At the r2SCAN level, Ta2LiH6 in C2/m, No. 12 shows an unscreened free-carrier plasma energy ħω_p of 4.49 eV, a minimum principal-axis bare plasma energy ħω_p,min of 0.54 eV, a lowest volume plasmon energy Ep of 20.93 eV, a solar absorptance of an opaque sample of 52 %, a visible light transmission (VLT) through a 10 nm film of 30 % and an energy width ΔE of the hyperbolic window of 0.96 eV.
At the r2SCAN level, ZnRhZr2 in Amm2, No. 38 shows an unscreened free-carrier plasma energy ħω_p of 2.78 eV, a minimum principal-axis bare plasma energy ħω_p,min of 1.69 eV, a lowest volume plasmon energy Ep of 14.79 eV, a negative of the ratio of the real to the imaginary part of the permittivity at 633 nm of 0.20, a solar absorptance of an opaque sample of 40 % and a visible light transmission (VLT) through a 10 nm film of 25 %.
According to r2SCAN, Zn2Au4MgSr in R-3m, No. 166 has an unscreened free-carrier plasma energy ħω_p of 6.02 eV, a minimum principal-axis bare plasma energy ħω_p,min of 3.65 eV, a lowest volume plasmon energy Ep of 7.67 eV, a negative of the ratio of the real to the imaginary part of the permittivity at 633 nm of 1.3, a solar absorptance of an opaque sample of 25 % and a visible light transmission (VLT) through a 10 nm film of 33 %.
At the r2SCAN level, Y2Si3 in Imm2 shows an unscreened free-carrier plasma energy ħω_p of 2.53 eV, a minimum principal-axis bare plasma energy ħω_p,min of 1.90 eV, a lowest volume plasmon energy Ep of 15.67 eV, a solar absorptance of an opaque sample of 49 %, a visible light transmission (VLT) through a 10 nm film of 25 % and an energy width ΔE of the hyperbolic window of 0.00 eV.
According to r2SCAN, BaMg10Al2 in Fmmm has an unscreened free-carrier plasma energy ħω_p of 4.39 eV, a minimum principal-axis bare plasma energy ħω_p,min of 3.57 eV, a lowest volume plasmon energy Ep of 10.89 eV, a negative of the ratio of the real to the imaginary part of the permittivity at 633 nm of 1.2, a solar absorptance of an opaque sample of 21 % and a visible light transmission (VLT) through a 10 nm film of 20 %.
At the r2SCAN level, Co2NbTi5Zr2 in P4/mbm, No. 127 shows an unscreened free-carrier plasma energy ħω_p of 3.07 eV, a minimum principal-axis bare plasma energy ħω_p,min of 1.91 eV, a lowest volume plasmon energy Ep of 16.97 eV, a negative of the ratio of the real to the imaginary part of the permittivity at 633 nm of 0.08, a solar absorptance of an opaque sample of 37 % and a visible light transmission (VLT) through a 10 nm film of 17 %.
At the r2SCAN level, La2NiGa3 in Cm shows an unscreened free-carrier plasma energy ħω_p of 2.95 eV, a minimum principal-axis bare plasma energy ħω_p,min of 2.79 eV, a lowest volume plasmon energy Ep of 13.12 eV, a solar absorptance of an opaque sample of 44 %, a visible light transmission (VLT) through a 10 nm film of 20 % and an energy width ΔE of the hyperbolic window of 0.00 eV.
At the r2SCAN level, Au6Ag2Ge in Cmmm, No. 65 shows an unscreened free-carrier plasma energy ħω_p of 6.64 eV, a minimum principal-axis bare plasma energy ħω_p,min of 5.82 eV, a negative of the ratio of the real to the imaginary part of the permittivity at 633 nm of 2.1, a solar absorptance of an opaque sample of 22 %, a visible light transmission (VLT) through a 10 nm film of 37 % and an energy width ΔE of the hyperbolic window of 0.00 eV.
At the r2SCAN level, Ru2NbCa in P4/mmm, No. 123 shows an unscreened free-carrier plasma energy ħω_p of 5.16 eV, a minimum principal-axis bare plasma energy ħω_p,min of 4.35 eV, a lowest volume plasmon energy Ep of 11.27 eV, a solar absorptance of an opaque sample of 43 %, a visible light transmission (VLT) through a 10 nm film of 17 % and an energy width ΔE of the hyperbolic window of 0.00 eV.
According to r2SCAN, FeRuRhSi in F-43m has an unscreened free-carrier plasma energy ħω_p of 4.24 eV, a lowest volume plasmon energy Ep of 20.38 eV, a solar absorptance of an opaque sample of 49 %, a visible light transmission (VLT) through a 10 nm film of 16 % and an average interband ε₂ between 800 and 2500 nm of 13.
According to r2SCAN, Cu5SrP3 in Cmcm, No. 63 has an unscreened free-carrier plasma energy ħω_p of 3.45 eV, a minimum principal-axis bare plasma energy ħω_p,min of 2.24 eV, a lowest volume plasmon energy Ep of 16.15 eV, a solar absorptance of an opaque sample of 53 %, a visible light transmission (VLT) through a 10 nm film of 38 % and an energy width ΔE of the hyperbolic window of 0.00 eV.
At the r2SCAN level, Sc6InAl5 in Immm shows an unscreened free-carrier plasma energy ħω_p of 3.39 eV, a minimum principal-axis bare plasma energy ħω_p,min of 3.30 eV, a lowest volume plasmon energy Ep of 14.11 eV, a negative of the ratio of the real to the imaginary part of the permittivity at 633 nm of 0.10, a solar absorptance of an opaque sample of 43 % and a visible light transmission (VLT) through a 10 nm film of 19 %.